{"formula": "silanol-terminated SiO2(101) in the α-cristobalite structure, αOH = 4.9 OH/nm² (single silanols only)", "case": "reaction O-SiMe3* + Sn(NMe2)4 → O-Sn(NMe2)3* + SiMe3(NMe2) (inhibitor's displacement; following O-H* + SiMe3(NMe2) → O-SiMe3* + HNMe2; the grafted Si is bonded to one O of the surface), 1.63 nm² cell", "xc": "rev-vdW-DF2//r2SCAN+rVV10", "remark": "not checked against measurements; includes a rearrangement after desorption", "energy needed to release the adsorbed product into the gas phase [eV]": -0.32}